First-principles data

[r²SCAN] FeNi5Zn4 [#123]: site-projected magnetic moment of Fe = 3.14 μB